Task: estimate the HSE06 result for a defect pair of As-site Si and an As monovacancy in cubic GaAs (charge -1, spin 1/2, about C1 symmetry, nucleus: Ga with 3 As at 2.51 to 2.65 Å and 1 Ga at 2.90 Å, 3.57 Å from the atom with the most spin) (remark: this charge is never the stable one; the isotropic part lacks core polarization).
Answer: isotropic hf interaction constant a of ⁶⁹Ga 252 MHz and axial hyperfine coupling constant b of ⁶⁹Ga (with A∥ = a + 2b) 8.73 MHz

Q: What does PBEsol on HSE06 geometries give for a defect pair of Zr-site Ga and O-site N in monoclinic ZrO2 [P21/c, #14] (charge +1, spin 1/2, on the O site with 3 Zr at a mean 2.09 Å, about C1 symmetry, nucleus: Ga with 4 O at 1.85 to 2.17 Å and 1 N at 1.93 Å, part of the defect, 1.93 Å from the atom with the most spin) (remark: this charge is never the stable one; the isotropic part lacks core polarization)?
A: The isotropic hf interaction constant a of ⁶⁹Ga is -107 MHz and the axial hyperfine coupling constant b of ⁶⁹Ga (with A∥ = a + 2b) is 2.10 MHz.

Task: estimate the PBEsol on HSE06 geometries result for a defect pair of a P monovacancy and H at an interstitial site in zinc blende GaP [F-43m, #216] (charge +1, spin 1/2, about Cs symmetry, nucleus: Ga with 4 P at 2.36 Å, 3.86 Å from the atom with the most spin) (remark: this charge is never the stable one; the isotropic part lacks core polarization).
Answer: isotropic hf interaction constant a of ⁶⁹Ga 74.5 MHz and axial hyperfine coupling constant b of ⁶⁹Ga (with A∥ = a + 2b) 4.45 MHz

Task: estimate the HSE06 result for a defect pair of Ga-site Cd and Ga-site Sc in hexagonal GaN (charge 0, spin 1/2, about Cs symmetry, nucleus: Ga with 4 N at 1.94 to 1.95 Å, 4.37 Å from the atom with the most spin, mean of 2 alike) (remark: the isotropic part lacks core polarization).
Answer: isotropic hf interaction constant a of ⁶⁹Ga -11.0 MHz and axial hyperfine coupling constant b of ⁶⁹Ga (with A∥ = a + 2b) 0.79 MHz

Q: What does PBEsol on HSE06 geometries give for a defect pair of Al-site Ga and an O monovacancy in θ-Al2O3 [C2/m, #12] (charge +1, spin 1/2, on the Al site with 4 O at a mean 1.77 Å and the O site with 3 Al at a mean 1.83 Å, about Cs symmetry, nucleus: Ga with 3 O at 1.83 to 1.87 Å, part of the defect and with the most spin) (remark: this charge is never the stable one; the isotropic part lacks core polarization)?
A: The isotropic hf interaction constant a of ⁶⁹Ga is 2172 MHz and the axial hyperfine coupling constant b of ⁶⁹Ga (with A∥ = a + 2b) is 79.5 MHz.

Task: estimate the HSE06 result for Al on Ge's site next to Ga on Ge's site in rutile GeO2 [P42/mnm] (charge 0, spin 1, about Cs symmetry, nucleus: Ga with 6 O at 1.87 to 2.06 Å, part of the defect, 2.06 Å from the atom with the most spin) (remark: the isotropic part lacks core polarization).
Answer: isotropic hf interaction constant a of ⁶⁹Ga -36.5 MHz and axial hyperfine coupling constant b of ⁶⁹Ga (with A∥ = a + 2b) -0.78 MHz

Task: estimate the PBEsol on HSE06 geometries result for a defect pair of Ga-site Li and Ga-site Si in beta-Ga2O3 (charge 0, spin 1/2, on the Ga site with 4 O at a mean 1.84 Å and the Ga site with 4 O at a mean 1.84 Å, about C1 symmetry, nucleus: Ga with 4 O at 1.83 to 1.87 Å, 3.34 Å from the atom with the most spin) (remark: the isotropic part lacks core polarization).
Answer: isotropic hf interaction constant a of ⁶⁹Ga -20.6 MHz and axial hyperfine coupling constant b of ⁶⁹Ga (with A∥ = a + 2b) 0.65 MHz

Task: estimate the r2SCAN on HSE06 geometries result for Li on Zn's site next to Li on Zn's site in InGaZnO4 [P2/m] (Ga and Zn ordered in rows, charge -1, spin 1/2, about Cs symmetry, nucleus: Ga with 5 O at 1.88 to 2.12 Å, 1.89 Å from the atom with the most spin) (remark: the isotropic part lacks core polarization; in a test radical the isotropic part was over 25% off the all-electron value).
Answer: isotropic hf interaction constant a of ⁶⁹Ga -103 MHz and axial hyperfine coupling constant b of ⁶⁹Ga (with A∥ = a + 2b) -1.26 MHz